Computed values

r²SCAN+rVV10 predicts that ClF3 in No. 1 has a density ρ of 2.50 g/cc, a signed distance to the hull of all other phases (positive above) of 40 meV/atom and a cohesion energy of 1.69 eV atom⁻¹. Experiment gives ClF3 (solid, Pnma) a density of 2.53 g/cm³ (153 K).
DFT-r2SCAN predicts that U6Co9B4 in No. 191 has a density ρ of 13.73 g/cc, a signed distance to the hull of all other phases (positive above) of 58 meV/atom, a cohesion energy of 5.49 eV atom⁻¹ and a D(E_F) of 0.60 per eV per atom.